Calculations on tetragonal SnMgAg₂S₄ (P4̄2m, no. 111) with r2SCAN yield a lattice thermal conductivity along a at 300 K by the Boltzmann equation in r2SCAN of 1.27 W/(m K), a lattice thermal conductivity along b at 300 K by the Boltzmann equation in r2SCAN of 1.27 W/(m K), a lattice thermal conductivity along c at 300 K by the Boltzmann equation in r2SCAN of 0.80 W/(m K), a free path beyond which half of the heat is carried at 300 K by the Boltzmann equation in r2SCAN of 7.0 nm, a mean lattice thermal conductivity with one isotope of each element at 300 K by the Boltzmann equation in r2SCAN of 1.12 W/(m K) and a share of the heat-carrying phonons' scattering that is by four-phonon collisions at 300 K by the Boltzmann equation in r2SCAN of 32.2 %.

With r2SCAN, we obtain for chalcopyrite GaLiSe₂ a lattice thermal conductivity along a at 300 K by the Boltzmann equation in r2SCAN of 9.23 W/(m K), a lattice thermal conductivity along b at 300 K by the Boltzmann equation in r2SCAN of 9.23 W/(m K), a lattice thermal conductivity along c at 300 K by the Boltzmann equation in r2SCAN of 13.46 W/(m K), a free path beyond which half of the heat is carried at 300 K by the Boltzmann equation in r2SCAN of 143.1 nm, a mean lattice thermal conductivity with one isotope of each element at 300 K by the Boltzmann equation in r2SCAN of 11.06 W/(m K) and a share of the heat-carrying phonons' scattering that is by four-phonon collisions at 300 K by the Boltzmann equation in r2SCAN of 13.2 %.

Calculations on rhombohedral Sb₂Te₂S (R3̄m, no. 166) with r²SCAN+D4 yield a lattice thermal conductivity along a at 300 K by the Boltzmann equation in r2SCAN of 1.87 W/(m K), a lattice thermal conductivity along b at 300 K by the Boltzmann equation in r2SCAN of 1.87 W/(m K), a lattice thermal conductivity along c at 300 K by the Boltzmann equation in r2SCAN of 0.53 W/(m K), a share of the heat-carrying phonons' scattering that is by four-phonon collisions at 300 K by the Boltzmann equation in r2SCAN of 14.9 %, a free path beyond which half of the heat is carried at 300 K by the Boltzmann equation in r2SCAN of 19.7 nm and a mean lattice thermal conductivity with one isotope of each element at 300 K by the Boltzmann equation in r2SCAN of 1.43 W/(m K).

Calculations on rhombohedral Cr₃AlMn₂Se₈ (R3̄m, no. 166) with r2SCAN (remark: without scattering by spins) yield a lattice thermal conductivity along a at 300 K by the Boltzmann equation in r2SCAN of 9.83 W/(m K), a lattice thermal conductivity along b at 300 K by the Boltzmann equation in r2SCAN of 9.83 W/(m K), a lattice thermal conductivity along c at 300 K by the Boltzmann equation in r2SCAN of 9.30 W/(m K), a mean lattice thermal conductivity with one isotope of each element at 300 K by the Boltzmann equation in r2SCAN of 9.90 W/(m K) and a lattice thermal conductivity in its best direction at 300 K by the Boltzmann equation in r2SCAN of 9.83 W/(m K).

With r²SCAN+rVV10, we obtain for Cu2GaBS4 (I-4) a lattice thermal conductivity along a at 300 K by the Boltzmann equation in r2SCAN of 7.53 W/(m K), a lattice thermal conductivity along b at 300 K by the Boltzmann equation in r2SCAN of 7.53 W/(m K), a lattice thermal conductivity along c at 300 K by the Boltzmann equation in r2SCAN of 7.92 W/(m K), a free path beyond which half of the heat is carried at 300 K by the Boltzmann equation in r2SCAN of 130.2 nm, a mean lattice thermal conductivity with one isotope of each element at 300 K by the Boltzmann equation in r2SCAN of 7.74 W/(m K) and a share of the heat-carrying phonons' scattering that is by four-phonon collisions at 300 K by the Boltzmann equation in r2SCAN of 9.0 %.

With r²SCAN+rVV10, we obtain for tetragonal In₂SiTe (I4̄2d, no. 122) a lattice thermal conductivity along a at 300 K by the Boltzmann equation in r2SCAN of 6.55 W/(m K), a lattice thermal conductivity along b at 300 K by the Boltzmann equation in r2SCAN of 6.55 W/(m K), a lattice thermal conductivity along c at 300 K by the Boltzmann equation in r2SCAN of 5.44 W/(m K), a free path beyond which half of the heat is carried at 300 K by the Boltzmann equation in r2SCAN of 103.6 nm, a mean lattice thermal conductivity with one isotope of each element at 300 K by the Boltzmann equation in r2SCAN of 6.27 W/(m K) and a share of the heat-carrying phonons' scattering that is by four-phonon collisions at 300 K by the Boltzmann equation in r2SCAN of 19.9 %.

Calculations on Zr3SnO8 (P-43m) with r2SCAN yield a lattice thermal conductivity along a at 300 K by the Boltzmann equation in r2SCAN of 4.17 W/(m K), a lattice thermal conductivity along b at 300 K by the Boltzmann equation in r2SCAN of 4.17 W/(m K), a lattice thermal conductivity along c at 300 K by the Boltzmann equation in r2SCAN of 4.17 W/(m K), a free path beyond which half of the heat is carried at 300 K by the Boltzmann equation in r2SCAN of 6.3 nm, a mean lattice thermal conductivity with one isotope of each element at 300 K by the Boltzmann equation in r2SCAN of 4.19 W/(m K) and a share of the heat-carrying phonons' scattering that is by four-phonon collisions at 300 K by the Boltzmann equation in r2SCAN of 11.0 %.

With r2SCAN, we obtain for orthorhombic FeHoO₃ (remark: without scattering by spins) a lattice thermal conductivity along a at 300 K by the Boltzmann equation in r2SCAN of 4.87 W/(m K), a lattice thermal conductivity along b at 300 K by the Boltzmann equation in r2SCAN of 4.59 W/(m K), a lattice thermal conductivity along c at 300 K by the Boltzmann equation in r2SCAN of 5.11 W/(m K), a mean lattice thermal conductivity with one isotope of each element at 300 K by the Boltzmann equation in r2SCAN of 4.88 W/(m K) and a lattice thermal conductivity in its best direction at 300 K by the Boltzmann equation in r2SCAN of 5.11 W/(m K).

Calculations on rhombohedral SnP₂S₆ (R3, no. 146) with r²SCAN+rVV10 yield a lattice thermal conductivity along a at 300 K by the Boltzmann equation in r2SCAN of 7.57 W/(m K), a lattice thermal conductivity along b at 300 K by the Boltzmann equation in r2SCAN of 7.57 W/(m K), a lattice thermal conductivity along c at 300 K by the Boltzmann equation in r2SCAN of 1.51 W/(m K), a free path beyond which half of the heat is carried at 300 K by the Boltzmann equation in r2SCAN of 76.4 nm, a mean lattice thermal conductivity with one isotope of each element at 300 K by the Boltzmann equation in r2SCAN of 5.62 W/(m K) and a share of the heat-carrying phonons' scattering that is by four-phonon collisions at 300 K by the Boltzmann equation in r2SCAN of 6.6 %.

Calculations on tetragonal In₂CuLiTe₄ (I4̄, no. 82) with r²SCAN+rVV10 yield a lattice thermal conductivity along a at 300 K by the Boltzmann equation in r2SCAN of 5.45 W/(m K), a lattice thermal conductivity along b at 300 K by the Boltzmann equation in r2SCAN of 5.45 W/(m K), a lattice thermal conductivity along c at 300 K by the Boltzmann equation in r2SCAN of 5.47 W/(m K), a free path beyond which half of the heat is carried at 300 K by the Boltzmann equation in r2SCAN of 145.9 nm, a mean lattice thermal conductivity with one isotope of each element at 300 K by the Boltzmann equation in r2SCAN of 5.53 W/(m K) and a share of the heat-carrying phonons' scattering that is by four-phonon collisions in r2SCAN with dispersion forces at 300 K of 21.6 %.

With r²SCAN+rVV10, we obtain for tetragonal SnCa₃Se₄ (P4/mmm, no. 123) a lattice thermal conductivity along a at 300 K by the Boltzmann equation in r2SCAN of 5.28 W/(m K), a lattice thermal conductivity along b at 300 K by the Boltzmann equation in r2SCAN of 5.28 W/(m K), a lattice thermal conductivity along c at 300 K by the Boltzmann equation in r2SCAN of 2.49 W/(m K), a free path beyond which half of the heat is carried at 300 K by the Boltzmann equation in r2SCAN of 11.1 nm, a mean lattice thermal conductivity with one isotope of each element at 300 K by the Boltzmann equation in r2SCAN of 4.52 W/(m K) and a share of the heat-carrying phonons' scattering that is by four-phonon collisions at 300 K by the Boltzmann equation in r2SCAN of 18.9 %.

With r2SCAN, we obtain for orthorhombic Ag₂O₃ (Fdd2, no. 43) a lattice thermal conductivity along a at 300 K by the Boltzmann equation in r2SCAN of 33.57 W/(m K), a lattice thermal conductivity along b at 300 K by the Boltzmann equation in r2SCAN of 24.18 W/(m K), a lattice thermal conductivity along c at 300 K by the Boltzmann equation in r2SCAN of 12.98 W/(m K), a free path beyond which half of the heat is carried at 300 K by the Boltzmann equation in r2SCAN of 84.8 nm, a mean lattice thermal conductivity with one isotope of each element at 300 K by the Boltzmann equation in r2SCAN of 23.99 W/(m K) and a share of the heat-carrying phonons' scattering that is by four-phonon collisions at 300 K by the Boltzmann equation in r2SCAN of 5.6 %.